Crystal	Space group	Case	Theory	Result
ScSnS3	No. 148	start: r²SCAN, carriers: holes	G0W0 from r²SCAN	hole mass mh at the G_0W_0 level (min. over directions) 0.46 m_e; one-shot GW effective mass of holes in the heaviest direction 1.67 m_e; assured m*_DOS,h (G₀W₀) 4.12 m_e; G0W0 Fermi surface complexity factor for holes 9.9; assured G₀W₀ valence-band complexity factor 9.9
MgGa2N2	R-3m	start: r²SCAN, carriers: holes	G0W0 from r²SCAN	hole mass mh at the G_0W_0 level (min. over directions) 0.18 m_e; one-shot GW effective mass of holes in the heaviest direction 5.96 m_e; assured m*_DOS,h (G₀W₀) 1.96 m_e; G0W0 Fermi surface complexity factor for holes 7.7; assured G₀W₀ valence-band complexity factor 7.7
ordered GaSb0.5As0.5	No. 31	start: r²SCAN, carriers: holes	G0W0 from r²SCAN	hole mass mh at the G_0W_0 level (min. over directions) 0.08 m_e; one-shot GW effective mass of holes in the heaviest direction 0.58 m_e; assured m*_DOS,h (G₀W₀) 0.21 m_e; G0W0 Fermi surface complexity factor for holes 1.2; assured G₀W₀ valence-band complexity factor 1.2
cubic antiperovskite Na3HTe	-	start: r²SCAN, carriers: holes	G0W0 from r²SCAN	hole mass mh at the G_0W_0 level (min. over directions) 0.93 m_e; one-shot GW effective mass of holes in the heaviest direction 0.93 m_e; m*_DOS (holes, G0W0) 2.42 m_e; assured m*_DOS,h (G₀W₀) 2.05 m_e; G0W0 Fermi surface complexity factor for holes 4.2; assured G₀W₀ valence-band complexity factor 3.3
BiMg2AlTe2	No. 156	start: r²SCAN, carriers: holes	G0W0 from r²SCAN	hole mass mh at the G_0W_0 level (min. over directions) 0.10 m_e; assured m*_DOS,h (G₀W₀) 0.45 m_e; G0W0 Fermi surface complexity factor for holes 4.8; assured G₀W₀ valence-band complexity factor 4.8
Mg2Sc3SbS8	No. 166	start: r²SCAN, carriers: holes	G0W0 from r²SCAN	hole mass mh at the G_0W_0 level (min. over directions) 0.28 m_e; one-shot GW effective mass of holes in the heaviest direction 2.60 m_e; assured m*_DOS,h (G₀W₀) 3.03 m_e; G0W0 Fermi surface complexity factor for holes 11.7; assured G₀W₀ valence-band complexity factor 10.1
SiC	No. 58	start: r²SCAN, carriers: holes	G0W0 from r²SCAN	hole mass mh at the G_0W_0 level (min. over directions) 0.66 m_e; one-shot GW effective mass of holes in the heaviest direction 1.72 m_e; assured m*_DOS,h (G₀W₀) 1.61 m_e; G0W0 Fermi surface complexity factor for holes 1.9; assured G₀W₀ valence-band complexity factor 1.9
BiMgCdAlTe2	No. 156	start: r²SCAN, carriers: holes	G0W0 from r²SCAN	hole mass mh at the G_0W_0 level (min. over directions) 0.09 m_e; one-shot GW effective mass of holes in the heaviest direction 11.55 m_e; assured m*_DOS,h (G₀W₀) 0.32 m_e; G0W0 Fermi surface complexity factor for holes 3.5; assured G₀W₀ valence-band complexity factor 3.5
Ca2SnTeO7	No. 74	start: r²SCAN, carriers: holes	G0W0 from r²SCAN	hole mass mh at the G_0W_0 level (min. over directions) 1.23 m_e; one-shot GW effective mass of holes in the heaviest direction 6.03 m_e; assured m*_DOS,h (G₀W₀) 2.72 m_e; G0W0 Fermi surface complexity factor for holes 2.4; assured G₀W₀ valence-band complexity factor 2.2
Ga2GeTe	No. 26	start: r²SCAN, carriers: holes	G0W0 from r²SCAN	hole mass mh at the G_0W_0 level (min. over directions) 0.23 m_e; one-shot GW effective mass of holes in the heaviest direction 0.84 m_e; assured m*_DOS,h (G₀W₀) 0.33 m_e; G0W0 Fermi surface complexity factor for holes 1.1; assured G₀W₀ valence-band complexity factor 1.1
Mg2InSbTe2	No. 156	start: r²SCAN, carriers: holes	G0W0 from r²SCAN	hole mass mh at the G_0W_0 level (min. over directions) 0.15 m_e; assured m*_DOS,h (G₀W₀) 0.52 m_e; G0W0 Fermi surface complexity factor for holes 3.5; assured G₀W₀ valence-band complexity factor 3.5